1. RhCoGe2 (C2/m): r²SCAN incompressibility 169 GPa
2. SbSeBr (P2_1/m): r²SCAN+D4 incompressibility 17 GPa
3. TaAlCd2O6 (R3): r²SCAN incompressibility 170 GPa
4. CrAlFeO4 (P4_122): r²SCAN+U incompressibility 199 GPa
5. η-Zn2Mg: GGA-PBEsol incompressibility 74 GPa [lab value: bulk modulus 59.4 GPa (C14)]
6. GaPd2Mg (P4/mmm): r²SCAN incompressibility 124 GPa
7. TiTa2Sb (P4/nmm): r²SCAN incompressibility 53 GPa
8. SiC (P-3m1): r²SCAN+rVV10 incompressibility 225 GPa [lab value: SiC (phase not stated): bulk modulus 230.2 GPa (Birch-Murnaghan fit to 68.4 GPa with K0' = 4, diamond anvil cell compression)]
9. Al3BC3 (R3c): r²SCAN incompressibility 178 GPa [lab value: Al3BC3 (phase not stated): bulk modulus 123 GPa (ceramic)]
10. RuY3Te2 (C2/m): r²SCAN incompressibility 65 GPa
11. Ga5Ni4Co3 (P-3m1): r²SCAN incompressibility 175 GPa
12. AcLuS3 (Cmcm): r²SCAN+rVV10 incompressibility 79 GPa
13. Bi8ZnNi3Mn16 (P422): r²SCAN incompressibility 62 GPa
14. Pd3PtGa2Al3 (R3m): r²SCAN incompressibility 152 GPa
15. Cu3YO4 (Pm-3n): r²SCAN incompressibility 178 GPa
16. La13Cs11N2Se3S20 (P1): r²SCAN incompressibility 39 GPa
17. CuNiH (P4/nmm): r²SCAN incompressibility 190 GPa
18. W3MnO12 (P-1): r²SCAN+U incompressibility 51 GPa
19. Al4Zn2Ir8CsAs2 (P4/mmm): r²SCAN incompressibility 96 GPa
20. Sn6HgAs2 (Fd-3m): r²SCAN incompressibility 37 GPa
21. Ca14KB5N15 (P4/m): r²SCAN incompressibility 83 GPa
22. BaLaPdPt (Pmmn): r²SCAN+rVV10 incompressibility 44 GPa
23. AlZnPt2 (P4/mmm): r²SCAN+rVV10 incompressibility 206 GPa
24. TiDy10Si9O34 (Cm): r²SCAN incompressibility 147 GPa